DFT results

formula & space group & case & method & remark & result \\
\hline
HfSeTe & P3m1 & sheet, thickness of 2 layers & PW91 & doubtful & work function φ 4.90 eV \\
ordered Al0.75Ga0.25P & P-43m & - & PBE+D3(BJ) & - & cell volume per atom 20.5 Å3/atom \\